[PBE] V2CoB6 in No. 166: D_calc = 5.34 g/cm3, E_hull (compound itself excluded from the hull) = 148 meV atom⁻¹, E_coh per atom = 6.37 eV/atom, N(EF) = 0.52 per eV per atom
[r²SCAN+rVV10] Ge2TeI2 in No. 166: D_calc = 5.51 g/cm3, E_hull (compound itself excluded from the hull) = 34 meV atom⁻¹, E_coh per atom = 2.88 eV/atom
[r2SCAN] ZnMn2GeN4 in No. 121: D_calc = 5.43 g/cm3, E_coh per atom = 4.16 eV/atom, N(EF) = 0.225 per eV per atom
[r2SCAN] LuBiF6 in No. 174: D_calc = 7.46 g/cm3, E_coh per atom = 4.96 eV/atom
[r²SCAN+rVV10] CsGeBr2Cl in No. 8: D_calc = 3.93 g/cm3, E_hull (compound itself excluded from the hull) = 1 meV atom⁻¹, E_coh per atom = 3.18 eV/atom
[PBE] Ta2N in Pnnm: D_calc = 15.47 g/cm3, E_hull (compound itself excluded from the hull) = 32 meV atom⁻¹, E_coh per atom = 8.06 eV/atom, N(EF) = 0.43 per eV per atom; vs experiment: Ta2N (P63/mmc): density 15.6 g/cm³ (300 K, bulk material), cohesive energy 7.98 eV per atom (atomization enthalpy at 298 K, thermochemical cycle)
[r2SCAN] ThCr2Si2-type SrCo2P2 in No. 139: D_calc = 5.39 g/cm3, E_hull (compound itself excluded from the hull) = -72 meV atom⁻¹, E_coh per atom = 4.45 eV/atom, N(EF) = 0.47 per eV per atom
[r²SCAN+rVV10] SrBi2O4 in No. 139: D_calc = 7.76 g/cm3, E_coh per atom = 4.46 eV/atom; vs experiment: SrBi2O4 (C2/m): density 7.392 g/cm³ (from XRD lattice parameters)
[r²SCAN+rVV10] Cs2BaF4 in No. 64: D_calc = 4.37 g/cm3, E_hull (compound itself excluded from the hull) = 76 meV atom⁻¹, E_coh per atom = 4.45 eV/atom
[r2SCAN] C15 GdCo2: D_calc = 9.75 g/cm3, E_coh per atom = 4.57 eV/atom, N(EF) = 1.01 per eV per atom; vs experiment: density 9.6 g/cm³
[PBE] CaNiSi2O6 in C2/c: D_calc = 3.69 g/cm3, E_hull (compound itself excluded from the hull) = 66 meV atom⁻¹, E_coh per atom = 5.90 eV/atom
[r²SCAN+rVV10] LiCaAs in No. 62: D_calc = 2.82 g/cm3, E_hull (compound itself excluded from the hull) = 185 meV atom⁻¹, E_coh per atom = 3.35 eV/atom
[r²SCAN+rVV10] Cs2CdSnTe4 in No. 121: D_calc = 5.39 g/cm3, E_hull (compound itself excluded from the hull) = -26 meV atom⁻¹, E_coh per atom = 2.87 eV/atom
[PBEsol] BaCaMnH7 in No. 113: D_calc = 3.71 g/cm3
[r2SCAN] NaOsGe4 in No. 140, non-spin-polarized: D_calc = 7.06 g/cm3, E_coh per atom = 4.10 eV/atom, N(EF) = 0.36 per eV per atom
[r2SCAN] Zr2Nb3Si4 in No. 92: D_calc = 6.34 g/cm3, E_coh per atom = 6.41 eV/atom, N(EF) = 0.388 per eV per atom